DFT results

formula  symmetry  method  calculated TASK lowest direct band gap minus fundamental band gap [eV]
MgThO3  Pnma  TASK  0.04
HfN2  Pa-3  TASK  0.81
cubic Hf3N4  -  TASK  0.00
ordered Ga0.5Al0.5Cl3  P-31m  TASK  0.00
Zn2ScAlO5  P63/mmc  TASK  0.00
LiBaMgGaSiN4  I-4  TASK  0.00
LiBaGaN2  P2_1/c  TASK  0.08
CoAlGeO5  P-1  TASK  0.15
La2AlRhO6  P2_1/m  TASK  0.00
WN2  P-6m2  TASK  0.31
ZnBeScAlO5  Pc  TASK  0.22
MgZnAl2O5  P3m1  TASK  0.00
CaMgAl2Si2N6  P1  TASK  0.15
Be2Ga2Al4O11  C2/c  TASK  0.06
Be3GePN5  C2  TASK  0.23
Be2BPN4  I-4  TASK  0.00